We ran LDA on an atomically thin sheet of Ta<sub>2</sub>TiPt<sub>2</sub>Se<sub>10</sub> (Cm) (N = 2 layers) and found that its theoretical energy band gap is 0.0 eV. We ran PBEsol+D3(BJ) on the MgAu<sub>4</sub>Zn<sub>2</sub>Al (10-10) surface (R-3m) (d<sub>slab</sub> = 3.9 Å) and found that its vacuum work function is 4.3 eV. When As substituting for Te in PtTe (R-3m) (1 in 14) is calculated with SG4 (remark: doubtful: it includes the strain energy of another functional's geometry), the energy of substitution is 0.4 eV. When Sr2Ag3In6 (P-62m) is calculated with PBEsol, the lowest ω<sub>opt</sub>(Γ) (< 0 if imaginary) is 45.86 1/cm. When the Co<sub>4</sub>CuAl<sub>5</sub> (101) surface (P4/mmm) (d<sub>slab</sub> = 11.1 Å) is calculated with HSE06, the near-Fermi-level density of states (DOS, window half-width ≈ 0.2 eV) is 0.207 states/eV per atom, the near-E<sub>F</sub> spin polarization is 0.43 % and the largest local magnetic moment (spin contribution) is 1.841 μB. When HfZr2TiSi8 (Amm2) is calculated with r2SCAN, the E<sub>f</sub> is -0.6 eV per atom. When A15 V<sub>3</sub>Sn is calculated with HISS, the near-Fermi-level density of states (DOS, window half-width ≈ 0.4 eV) is 0.718 states/eV per atom. We ran HSE12s on a (010) film of RhCu5 (about 7 Å thick) and found that its near-Fermi-level density of states (DOS, window half-width ≈ 0.2 eV) is 0.255 states/eV per atom. We ran GFN1-xTB (tight binding) on B<sub>4</sub>AsP<sub>3</sub> (P-43m) and found that its theoretical energy band gap is 1.8 eV. We ran PBEsol on F<sub>O</sub> (4-fold site) in CaCuPtO<sub>4</sub> (Imma) (1 out of 16) and found that its theoretical largest E<sub>g</sub> near the Fermi energy is 0.251 eV and its theoretical energy separation between the highest filled and lowest empty states is 0.000 eV. When Ga<sub>2</sub>Al<sub>2</sub>NP<sub>3</sub> (Cm) is calculated with PBEsol, the atomic volume is 18 A^3/atom. When an atomically thin sheet of HfZr<sub>2</sub>Se<sub>3</sub>Te<sub>3</sub> (Cm) (N = 2 layers) is calculated with rVV10, the near-Fermi-level density of states (DOS, window half-width ≈ 0.2 eV) is 0.229 states/eV per atom. We ran AM05 on Va<sub>Zr</sub><sup>0</sup> in Sr<sub>2</sub>ScZrO<sub>6</sub> (P2<sub>1</sub>/c) (40-atom host supercell) and found that its near-Fermi-level density of states (DOS, window half-width ≈ 0.4 eV) is 1.003 states/eV per atom. We ran PBEsol on Mn<sub>Sc</sub> (site 2 of 5) in YSc<sub>5</sub>InN<sub>7</sub> (R3m) (1 out of 15) (remark: doubtful: the moment doesn't fit the electron count, so bands are partly filled on this k-mesh) and found that its net spin magnetic moment per cell is 2.125 μB and its largest local magnetic moment (spin contribution) is 2.322 μB. When Ti<sub>Nb</sub> in A15 niobium-tin (1 out of 24) is calculated with r2SCAN+SOC (remark: doubtful: the cells may differ in a second way, such as a distortion that only some of them made, so their differences needn't come from the stated change), the near-Fermi-level density of states (DOS, window half-width ≈ 0.4 eV) is 1.101 states/eV per atom. We ran LDA on Sr<sub>2</sub>Ir<sub>3</sub>Rh (R-3m) and found that its near-Fermi-level density of states (DOS, window half-width ≈ 0.4 eV) is 1.102 states/eV per atom. When Si<sub>i</sub><sup>0</sup> in Hf<sub>2</sub>RuSi<sub>2</sub> (P4/mbm) (30 atoms per supercell, pure elements as reference) is calculated with BLYP (remark: doubtful: it includes the strain energy of another functional's geometry), the formation enthalpy is 2.5 eV. We ran r2SCAN on WCrFeAl (F-43m) and found that its near-Fermi-level density of states (DOS, window half-width ≈ 0.4 eV) is 0.680 states/eV per atom, its near-E<sub>F</sub> spin polarization is -88.02 % and its largest local magnetic moment (spin contribution) is 0.983 μB. When Bi<sub>Si</sub> in Sc<sub>2</sub>Rh<sub>5</sub>B<sub>2</sub>Si (P4/mbm) (1 out of 4) is calculated with r2SCAN+SOC, the energy of substitution is 2.5 eV. We ran r2SCAN on Ta substituting for Sc in Sc2ZrCo3 (P4/mmm) (1 in 8) (remark: doubtful) and found that its net spin magnetic moment per cell is 7.116 μB. We ran HSE06 on the (001) surface of TaNb2 (I4/mmm) (4.9 Å film) (remark: doubtful: it includes the strain energy of another functional's geometry) and found that its E<sub>surf</sub> is 2.4 J/m^2. We ran HISS on the (100) surface of CsNaPtAs2 (Cmcm) (10.2 Å film) and found that its electron affinity χ is 1.6 eV. We ran PBEsol on Mn<sub>3</sub>Ni (I4/mmm) (remark: doubtful; without LO-TO splitting) and found that its highest optical phonon frequency at Γ is 292 1/cm. We ran r2SCAN+SOC on the Na<sub>6</sub>CdGe<sub>2</sub> (010) surface (C2/m) (d<sub>slab</sub> = 10.4 Å) and found that its E<sub>surf</sub> is 0.5 J/m^2.